Relaxed structures from a DFT study of atomic H adsorbed on Al/Co-terminated CoAl(110) precovered with 4.4 O per nm²

They can include metastable forms and reference structures, such as a clean host or a free molecule. Learned potentials proposed many of the starting structures, and made any amorphous part.

A slab (Al32Co32HO4), relaxed in rev-vdW-DF2 with the first 32 atoms held:
69
Lattice="9.8332 0 0 -3.2777 9.2708 0 0 0 20" pbc="T T F"
Al 0 0 6
Co 2.458 0 6
Al 4.917 0 6
Co 7.375 0 6
Co -0.819 2.318 6
Al 1.639 2.318 6
Co 4.097 2.318 6
Al 6.555 2.318 6
Al -1.639 4.635 6
Co 0.819 4.635 6
Al 3.278 4.635 6
Co 5.736 4.635 6
Co -2.458 6.953 6
Al 0 6.953 6
Co 2.458 6.953 6
Al 4.917 6.953 6
Co 0.819 1.159 8.007
Al 3.278 1.159 8.007
Co 5.736 1.159 8.007
Al 8.194 1.159 8.007
Al 0 3.477 8.007
Co 2.458 3.477 8.007
Al 4.917 3.477 8.007
Co 7.375 3.477 8.007
Co -0.819 5.794 8.007
Al 1.639 5.794 8.007
Co 4.097 5.794 8.007
Al 6.555 5.794 8.007
Al -1.639 8.112 8.007
Co 0.819 8.112 8.007
Al 3.278 8.112 8.007
Co 5.736 8.112 8.007
Al 4.911 0.004 10.017
Al 9.805 0.006 10.023
Al 1.62 2.331 9.993
Co 4.104 2.319 9.976
Al 6.554 2.315 9.996
Al -1.631 4.63 10.011
Co 5.743 4.63 9.977
Al 3.262 4.66 10.023
Co -2.45 6.949 9.977
Al 0.002 6.955 9.996
Al 4.9 6.965 9.976
Co -0.819 9.264 9.976
Co 7.357 0.004 10.055
Co 9.002 2.323 10.052
Co 0.811 4.645 10.052
Co 2.448 6.969 10.055
Co 0.91 1.119 11.896
Co 5.673 1.239 11.916
Co 2.525 3.404 11.896
Co 7.311 3.487 11.912
Co 4.231 5.809 11.926
Co -0.851 5.851 11.912
Co 5.767 7.981 11.926
Co 0.723 8.145 11.916
Al 6.619 5.75 12.042
Al 3.292 1.149 12.073
Al 4.906 3.505 12.077
Al -1.669 8.112 12.077
Al 0.093 3.41 12.406
Al 3.299 8.097 12.367
Al 8.327 1.047 12.452
Al 1.789 5.706 12.451
H 4.846 7.003 12.969
O 6.81 0.409 13.174
O 8.467 2.692 13.172
O 0.285 5.026 13.171
O 1.885 7.349 13.174

A slab (Al32Co32HO4), relaxed in rev-vdW-DF2 with the first 32 atoms held:
69
Lattice="9.8332 0 0 -3.2777 9.2708 0 0 0 20" pbc="T T F"
Al 0 0 6
Co 2.458 0 6
Al 4.917 0 6
Co 7.375 0 6
Co -0.819 2.318 6
Al 1.639 2.318 6
Co 4.097 2.318 6
Al 6.555 2.318 6
Al -1.639 4.635 6
Co 0.819 4.635 6
Al 3.278 4.635 6
Co 5.736 4.635 6
Co -2.458 6.953 6
Al 0 6.953 6
Co 2.458 6.953 6
Al 4.917 6.953 6
Co 0.819 1.159 8.007
Al 3.278 1.159 8.007
Co 5.736 1.159 8.007
Al 8.194 1.159 8.007
Al 0 3.477 8.007
Co 2.458 3.477 8.007
Al 4.917 3.477 8.007
Co 7.375 3.477 8.007
Co -0.819 5.794 8.007
Al 1.639 5.794 8.007
Co 4.097 5.794 8.007
Al 6.555 5.794 8.007
Al -1.639 8.112 8.007
Co 0.819 8.112 8.007
Al 3.278 8.112 8.007
Co 5.736 8.112 8.007
Al 4.892 0.008 10.012
Co 7.367 0.005 9.987
Co -0.808 2.31 9.978
Al 1.643 2.317 10.002
Al 6.54 2.339 10.009
Co 0.829 4.629 9.968
Al 3.28 4.631 10.003
Al 8.18 4.651 9.995
Co 2.47 6.945 9.978
Al -0.019 6.962 9.993
Al 4.918 6.955 10.009
Co 7.362 6.962 10.049
Al 6.554 9.269 10.01
Co 2.446 0.008 10.053
Co 4.09 2.323 10.053
Co 5.724 4.644 10.053
Co 5.839 1.094 11.934
Co 0.784 1.195 11.915
Co 7.488 3.44 11.889
Co 2.38 3.53 11.907
Co -0.739 5.741 11.889
Co 4.054 5.816 11.915
Co 0.889 8.015 11.89
Co 5.675 8.153 11.916
Al 8.216 1.155 12.072
Al 0.016 3.473 12.07
Al 1.651 5.779 12.07
Al 3.285 8.096 12.074
Al 6.666 5.727 12.403
Al -1.542 8.032 12.405
Al 3.453 1.09 12.451
Al 5.033 3.33 12.451
O 1.966 0.375 13.162
O 3.484 2.747 13.163
O 5.223 4.97 13.161
O 6.818 7.345 13.178
H 5.507 1.373 13.38

A slab (Al32Co32HO4), relaxed in rev-vdW-DF2 with the first 32 atoms held:
69
Lattice="9.8332 0 0 -3.2777 9.2708 0 0 0 20" pbc="T T F"
Al 0 0 6
Co 2.458 0 6
Al 4.917 0 6
Co 7.375 0 6
Co -0.819 2.318 6
Al 1.639 2.318 6
Co 4.097 2.318 6
Al 6.555 2.318 6
Al -1.639 4.635 6
Co 0.819 4.635 6
Al 3.278 4.635 6
Co 5.736 4.635 6
Co -2.458 6.953 6
Al 0 6.953 6
Co 2.458 6.953 6
Al 4.917 6.953 6
Co 0.819 1.159 8.007
Al 3.278 1.159 8.007
Co 5.736 1.159 8.007
Al 8.194 1.159 8.007
Al 0 3.477 8.007
Co 2.458 3.477 8.007
Al 4.917 3.477 8.007
Co 7.375 3.477 8.007
Co -0.819 5.794 8.007
Al 1.639 5.794 8.007
Co 4.097 5.794 8.007
Al 6.555 5.794 8.007
Al -1.639 8.112 8.007
Co 0.819 8.112 8.007
Al 3.278 8.112 8.007
Co 5.736 8.112 8.007
Co 7.363 0.009 9.977
Al 1.654 2.303 9.993
Al 6.553 2.322 10.002
Co 9.004 2.325 9.968
Co 0.808 4.644 9.978
Al 3.294 4.615 10.012
Al 8.19 4.636 10.003
Co 2.465 6.947 9.987
Al 4.942 6.946 10.009
Al 0.001 6.955 10.009
Al -3.258 9.262 9.994
Co -0.806 9.262 10.049
Al 1.637 9.269 10.009
Co 4.109 2.309 10.053
Co 5.744 4.631 10.053
Co -2.446 6.945 10.053
Co 5.781 1.138 11.914
Co 0.742 1.216 11.889
Co 7.452 3.421 11.907
Co 2.344 3.51 11.89
Co -0.785 5.76 11.915
Co 4.002 5.872 11.935
Co 0.878 8.068 11.916
Co 5.664 8.208 11.888
Al 8.184 1.173 12.07
Al -0.018 3.482 12.07
Al 1.621 5.795 12.074
Al 3.266 8.132 12.072
Al 3.169 1.223 12.405
Al 4.794 3.619 12.449
Al -1.739 8.192 12.404
Al 6.378 5.856 12.453
O 4.614 1.978 13.162
O 6.344 4.2 13.162
O -1.972 6.579 13.162
O -0.265 8.876 13.178
H 4.381 5.663 13.381

A slab (Al32Co32HO4), relaxed in rev-vdW-DF2 with the first 32 atoms held:
69
Lattice="9.8332 0 0 -3.2777 9.2708 0 0 0 20" pbc="T T F"
Al 0 0 6
Co 2.458 0 6
Al 4.917 0 6
Co 7.375 0 6
Co -0.819 2.318 6
Al 1.639 2.318 6
Co 4.097 2.318 6
Al 6.555 2.318 6
Al -1.639 4.635 6
Co 0.819 4.635 6
Al 3.278 4.635 6
Co 5.736 4.635 6
Co -2.458 6.953 6
Al 0 6.953 6
Co 2.458 6.953 6
Al 4.917 6.953 6
Co 0.819 1.159 8.007
Al 3.278 1.159 8.007
Co 5.736 1.159 8.007
Al 8.194 1.159 8.007
Al 0 3.477 8.007
Co 2.458 3.477 8.007
Al 4.917 3.477 8.007
Co 7.375 3.477 8.007
Co -0.819 5.794 8.007
Al 1.639 5.794 8.007
Co 4.097 5.794 8.007
Al 6.555 5.794 8.007
Al -1.639 8.112 8.007
Co 0.819 8.112 8.007
Al 3.278 8.112 8.007
Co 5.736 8.112 8.007
Co 2.442 0.004 10.047
Al 4.899 0.013 9.999
Co -0.807 2.307 10.003
Al 1.654 2.319 10.004
Co 4.108 2.32 10.048
Al 6.56 2.318 10.007
Al -1.628 4.633 10.027
Al 3.31 4.64 10.011
Co 0.826 4.652 9.982
Al 4.922 6.932 9.961
Al -0.014 6.958 9.979
Co 2.453 6.957 9.973
Al 6.552 9.249 10.03
Co 4.078 9.268 9.982
Co 5.76 4.627 10.057
Co 7.375 6.938 10.058
Co 5.779 1.125 11.918
Co 0.765 1.221 11.933
Co 7.463 3.386 11.924
Co 2.412 3.562 11.882
Co -0.691 5.79 11.92
Co 4.087 5.906 11.924
Co 5.572 8.045 11.892
Co 0.849 8.053 11.852
Al 8.2 1.106 12.063
Al 0.014 3.498 12.062
Al 1.691 5.809 12.12
Al 3.204 8.141 12.087
Al 3.268 1.179 12.256
Al -1.755 8.133 12.29
Al 4.834 3.579 12.444
Al 6.575 5.809 12.404
H 4.993 6.875 12.985
O 2.003 0.331 13.197
O 4.593 1.953 13.186
O 6.337 4.219 13.193
O -1.852 6.597 13.208

A slab (Al32Co32HO4), relaxed in rev-vdW-DF2 with the first 32 atoms held:
69
Lattice="9.8332 0 0 -3.2777 9.2708 0 0 0 20" pbc="T T F"
Al 0 0 6
Co 2.458 0 6
Al 4.917 0 6
Co 7.375 0 6
Co -0.819 2.318 6
Al 1.639 2.318 6
Co 4.097 2.318 6
Al 6.555 2.318 6
Al -1.639 4.635 6
Co 0.819 4.635 6
Al 3.278 4.635 6
Co 5.736 4.635 6
Co -2.458 6.953 6
Al 0 6.953 6
Co 2.458 6.953 6
Al 4.917 6.953 6
Co 0.819 1.159 8.007
Al 3.278 1.159 8.007
Co 5.736 1.159 8.007
Al 8.194 1.159 8.007
Al 0 3.477 8.007
Co 2.458 3.477 8.007
Al 4.917 3.477 8.007
Co 7.375 3.477 8.007
Co -0.819 5.794 8.007
Al 1.639 5.794 8.007
Co 4.097 5.794 8.007
Al 6.555 5.794 8.007
Al -1.639 8.112 8.007
Co 0.819 8.112 8.007
Al 3.278 8.112 8.007
Co 5.736 8.112 8.007
Al 4.929 6.945 9.939
Al 4.892 0.017 9.995
Al 1.639 2.317 10.013
Al 6.544 2.324 9.985
Co 9.012 2.298 10.002
Al -1.629 4.629 10.038
Co 0.838 4.643 10.002
Al 3.301 4.646 10.025
Al -0.01 6.962 9.985
Co 2.462 6.965 9.971
Al 6.553 9.245 10.025
Co 4.087 9.263 9.971
Co 2.441 0.007 10.052
Co 4.085 2.331 10.052
Co 5.756 4.638 10.058
Co 7.379 6.934 10.058
Co 5.787 1.131 11.87
Co 0.752 1.193 11.928
Co 7.433 3.341 11.925
Co 2.404 3.529 11.928
Co -0.673 5.785 11.925
Co 4.122 5.965 11.885
Co 5.583 8.032 11.885
Co 0.863 8.073 11.87
Al 8.202 1.082 12.085
Al -0.002 3.478 12.051
Al 1.714 5.812 12.085
Al 3.204 8.164 12.138
Al 4.887 3.581 12.296
Al -1.747 8.105 12.296
Al 3.336 1.118 12.356
Al 6.588 5.771 12.427
H 5.023 6.878 13.002
O 1.951 0.328 13.188
O 3.619 2.687 13.188
O 6.301 4.184 13.219
O -1.845 6.571 13.219

A slab (Al32Co32O4), relaxed in rev-vdW-DF2 with the first 32 atoms held:
68
Lattice="9.8332 0 0 -3.2777 9.2708 0 0 0 20" pbc="T T F"
Al 0 0 6
Co 2.458 0 6
Al 4.917 0 6
Co 7.375 0 6
Co -0.819 2.318 6
Al 1.639 2.318 6
Co 4.097 2.318 6
Al 6.555 2.318 6
Al -1.639 4.635 6
Co 0.819 4.635 6
Al 3.278 4.635 6
Co 5.736 4.635 6
Co -2.458 6.953 6
Al 0 6.953 6
Co 2.458 6.953 6
Al 4.917 6.953 6
Co 0.819 1.159 8.007
Al 3.278 1.159 8.007
Co 5.736 1.159 8.007
Al 8.194 1.159 8.007
Al 0 3.477 8.007
Co 2.458 3.477 8.007
Al 4.917 3.477 8.007
Co 7.375 3.477 8.007
Co -0.819 5.794 8.007
Al 1.639 5.794 8.007
Co 4.097 5.794 8.007
Al 6.555 5.794 8.007
Al -1.639 8.112 8.007
Co 0.819 8.112 8.007
Al 3.278 8.112 8.007
Co 5.736 8.112 8.007
Al 9.816 0.012 10
Al 1.621 2.33 10
Co 4.107 2.31 9.976
Al 6.557 2.317 10.009
Al -1.637 4.634 10.009
Al 3.26 4.648 10
Co 5.746 4.628 9.976
Co -2.448 6.946 9.976
Al 0.002 6.952 10.009
Al 4.899 6.965 10
Co -0.809 9.264 9.976
Al 1.641 9.27 10.009
Co 7.362 0.009 10.053
Co 9.001 2.326 10.053
Co 0.807 4.644 10.053
Co 2.446 6.962 10.053
Co 0.898 1.103 11.893
Co 5.674 1.203 11.917
Co 2.537 3.42 11.893
Co 7.313 3.52 11.917
Co 4.176 5.739 11.893
Co -0.88 5.838 11.917
Co 5.815 8.056 11.893
Co 0.758 8.155 11.917
Al 3.282 1.155 12.074
Al 4.921 3.474 12.074
Al 6.56 5.791 12.074
Al -1.635 8.108 12.074
Al 8.304 1.081 12.427
Al 0.11 3.398 12.424
Al 1.75 5.717 12.427
Al 3.388 8.034 12.425
O 6.822 0.391 13.175
O 8.462 2.708 13.175
O 0.268 5.025 13.174
O 1.906 7.344 13.175
